Computed values

Ge2O [P-3m1] / r2SCAN+SOC / electronic density of states near the Fermi level (within about 0.2 eV) 0.323 states/eV per atom
SnS2 [R-3m], (0001) in-plane biaxial strain of +0.8% / PET-MAD-S 1.6+D3(BJ) (machine-learned potential) / energy relative to the unstrained structure 1.500 meV/atom / mean in-plane stress σ∥ (positive = tensile) 1.292 GPa
BiSbTe2S [P2/m] / MACE-MPA-0+D3(BJ) (machine-learned potential) / Hill shear modulus 18.41 GPa / Young's modulus (Voigt–Reuss–Hill average) 46.47 GPa / highest Γ-point phonon frequency of the simulation cell 230.5 cm-1 / mixing energy relative to Bi2Te2S and Sb2Te2S in the R-3m structure 1.053 meV/atom / ν (Hill average) 0.262
Li3Ga [Fm-3m] / r2SCAN-L / electronic density of states near the Fermi level (within about 0.2 eV) 0.395 states/eV per atom / Fermi velocity averaged over the Fermi surface 8.081 10⁵ m/s
Mg2SSe [R-3m] / WC / theoretical band gap 1.98 eV
IrPdCuGa [F-43m] / MS2 / electronic density of states near the Fermi level (within about 0.2 eV) 0.359 states/eV per atom / Fermi velocity averaged over the Fermi surface 5.567 10⁵ m/s
MgCd4Se5 [I-4] / GGA-PBEsol / directionally averaged hole effective mass (harmonic mean) 0.223 m_0 / Hill shear modulus 15.24 GPa / Young's modulus (Voigt–Reuss–Hill average) 41.57 GPa / stiffness matrix element C11 67.33 GPa / stiffness matrix element C12 40.27 GPa / stiffness matrix element C13 45.08 GPa
BaSrAgBi [F-43m], +1.5% biaxial strain in the (111) plane / HSE06 hybrid DFT / average volume per atom 35.9 Å³/atom
TaTi4C5 [I4/m] / GGA-PBEsol (remark: without LO-TO splitting) / highest-frequency Γ mode without LO–TO splitting 707 cm-1
PdCo3GeSi3 [R3] / PET-OMat-S (machine-learned potential) / E_f -0.41 eV atom⁻¹
Mg2PdNi [P4/mmm] / WC / electronic density of states near the Fermi level (within about 0.2 eV) 0.389 states/eV per atom
TaNb2HfC4 [P3m1] / PBEsol+DMFT / largest long-lived d-shell local moment in the paramagnetic state 0.096 μB / max. instantaneous d moment 1.671 μB / mass enhancement m*/m 1.038